Calculated properties

When LaAu8Zn4 in #139 is calculated with DFT (r2SCAN), the imaginary part of the dielectric constant due to interband transitions at 0.5 eV is 75, the imaginary part of the dielectric constant due to interband transitions at 0.75 eV is 74, the imaginary part of the dielectric constant due to interband transitions at 1 eV is 57, the imaginary part of the dielectric constant due to interband transitions at 1.25 eV is 43, the imaginary part of the dielectric constant due to interband transitions at 1.5 eV is 28 and the imaginary part of the dielectric constant due to interband transitions at 2 eV is 13.